We ran WC on tetragonal Al2CuTi (space group P4/mmm) and found that its density of states within about 0.2 eV of the Fermi level is 0.471 states/eV per atom and its mean Fermi velocity is 4.518 10⁵ m/s.
When tetragonal AgCoBa2N (space group P4/mmm) is calculated with DFT-HSE06, the calculated band gap is 0.00 eV.
When monoclinic Ca4Cl5F3 (space group Pm) is calculated with DFT-r2SCAN, the volume is 19.6 Å³ per atom.
When rock salt strontium oxide (+2.25% uniaxial deformation along [001]) is calculated with DFT-PBEsol, the calculated smallest direct gap is 3.223 eV. When unstrained SrO (NaCl structure, Fm-3m) is measured, the smallest direct gap is 5.79 eV (2 K, at X).
When rhombohedral Al3InPSb3 (space group R3m) (-2% uniaxial deformation along [11-20]) is calculated with DFT-HSE06, the lattice constant c is 42.32 Å, the density is 4.379 g/cm³, the mean distance to the nearest neighbour is 2.565 Å, the shortest distance from P to its first shell of neighbours is 2.364 Å, the longest distance from P to its first shell of neighbours is 2.614 Å and the mean transverse strain is 0.491 %.
When BaAg2Br8 (space group I422) (-1% uniaxial strain along [110]) is calculated with DFT-PBEsol, the volume is 31.0 Å³ per atom.
We ran DFT-r2SCAN on orthorhombic CsBrF2 (space group Pnnm) and found that its lowest optical phonon at the zone centre (negative if imaginary) is 25.17 cm⁻¹, its mean electronic relative permittivity is 2.274 and its long-wavelength refractive index (mean over directions) is 1.508.
We ran DFT-r2SCAN on cubic InPtCd (space group F-43m) and found that its density of states within about 0.4 eV of the Fermi level is 0.400 states/eV per atom and its highest zone-centre vibration of the computed cell is 158.1 cm⁻¹.
We ran GAM on NaAg2Cl3 (space group Immm) and found that its hole mass (harmonic mean over directions) is 1.581 m_e.
When cubic ZnTi3C (space group Pm-3m) is calculated with PET-OMat-S (machine-learned potential), the volume is 14.5 Å³ per atom.
We ran DFT-HSE06 on trigonal MoNbTa2P4 (space group P3m1) and found that its formation energy is -1.01 eV per atom.
We ran DFT-r2SCAN on rhombohedral Ga5In2As7 (space group R3m) (remark: without LO-TO splitting) and found that its highest zone-center phonon is 275 cm⁻¹.
We ran Stillinger-Weber (force field) on trigonal Zn4Cd2S3Se3 (space group P3m1) (-0.5% equibiaxial strain in (10-10)) and found that its lowest optical phonon at the zone centre (negative if imaginary) is 41.36 cm⁻¹.
We ran optB86b-vdW on triclinic zinc orthovanadate (Zn3V2O8) (space group P-1) and found that its hole mass (harmonic mean over directions) is 2.140 m_e.
We ran DFT-r2SCAN on orthorhombic barium zincate (BaZnO2) (space group Cmcm) and found that its calculated smallest direct gap is 2.804 eV.
We ran DFT-r2SCAN on tetragonal SRO (SrRuO3) (space group I4/mcm) (+2% uniaxial deformation along [001]) and found that its lattice constant a is 5.482 Å, its lattice constant c is 8.136 Å, its density is 6.430 g/cm³, its mean distance to the nearest neighbour is 2.104 Å, its shortest distance from O to its first shell of neighbours is 1.974 Å and its longest distance from O to its first shell of neighbours is 2.034 Å. Measurements on unstrained SrRuO3 (orthorhombic, Pnma) find a density of 6.484 g/cm³.
We ran DFT-PBEsol on cubic TlAuYLi (space group F-43m) and found that its bulk modulus is 80 GPa.
When cubic Al3GaAs4 (space group P-43m) is calculated with PET-OMat-S+D3(BJ) (machine-learned potential), the mean lattice thermal conductivity at 300 K is 42.29 W/(m K) and the mean lattice thermal conductivity at 300 K with a single isotope of each element is 42.75 W/(m K).
When hexagonal aluminum monotelluride (AlTe) (space group P63/mmc) is calculated with HSE06+D3(BJ) (remark: doubtful: it includes the strain energy of another functional's geometry), the formation energy is -0.23 eV per atom.
We ran PET-OMAD-S (machine-learned potential) on hexagonal BiSnCu (space group P63mc) and found that its elastic constant C44 is 17.14 GPa, its Poisson's ratio (Hill average) is 0.378, its longitudinal speed of sound in a polycrystal is 2.870 km/s, its transverse speed of sound in a polycrystal is 1.272 km/s and its elastic Debye temperature is 148.4 K.
We ran DFT-PBEsol on ottemannite (Sn2S3) (space group Pnma) (+1% uniaxial strain along [010]) and found that its lowest optical phonon at the zone centre (negative if imaginary) is 32.14 cm⁻¹.
We ran SevenNet-l3i5 (machine-learned potential) on TiGe2O6 (space group P-31m) (remark: without LO-TO splitting) and found that its highest zone-center phonon is 710 cm⁻¹.
We ran DFT (LDA) on rhombohedral CuLaAs2 (space group R-3m) (remark: doubtful) and found that its mean Fermi velocity is 5.075 10⁵ m/s.
We ran DFT-r2SCAN on monoclinic BiY2SbTe6 (space group Pm) (remark: doubtful) and found that its mean electronic relative permittivity is 14.81 and its long-wavelength refractive index (mean over directions) is 3.848.
When orthorhombic PtPdW (space group Cmcm) is calculated with PET-MAD-S 1.6 (machine-learned potential) (remark: without LO-TO splitting), the highest zone-center phonon is 239 cm⁻¹.
When trigonal ZnHg2Mg3Se6 (space group P3m1) is calculated with DFT-r2SCAN, the lowest optical phonon at the zone centre (negative if imaginary) is 17.24 cm⁻¹.
When trigonal Cd4Mg2SeTe5 (space group P3m1) is calculated with DFT-PBEsol (remark: doubtful), the mean electronic relative permittivity is 7.673 and the long-wavelength refractive index (mean over directions) is 2.770.
We ran DFT (LDA) on Ti5TaAl2C4 (space group P3m1) and found that its density of states within about 0.4 eV of the Fermi level is 0.340 states/eV per atom.
We ran DFT-PBEsol on orthorhombic NiZr3N (space group Cmcm) and found that its volume is 15.7 Å³ per atom.
We ran N12 on trigonal TaZr2HfN4 (space group P3m1) and found that its density of states within about 0.2 eV of the Fermi level is 0.341 states/eV per atom.
We ran DFT (LDA) on NiAs-type MgTe (space group P63/mmc) (+4.5% shear strain between [1-100] and [11-20]) and found that its energy relative to the unstrained cell is 3.720 meV/atom and its shear stress is 1.061 GPa.
When rhombohedral BiInRb2I6 (space group R3) is calculated with TASK, the hole mass (harmonic mean over directions) is 0.146 m_e.